Computed values

formula & system & method & remark & initial-state Zn 1s core-level binding energy shift relative to the Zn average in the defect-free film [eV] & Zn 1s binding energy shift in the initial-state approximation, relative to the same atom without the defect [eV] \\
\hline
low-density amorphous InGaZnO$_4$ (5.53 g/cm³) & Zn atom (bonded to 5 O; 3.82 Å from the defect) at interstitial H (charge +1; as a hydroxyl; nearest metals Zn at 2.4 Å, Ga at 2.6 Å, Ga at 2.6 Å, In at 3.1 Å and Zn at 3.2 Å) & r2SCAN & not checked against measurements; a learned potential made the glass; without the cell's charged background, about 0.2 eV higher per unit of positive charge; with the core hole its sign may differ & -0.40 & 0.06 \\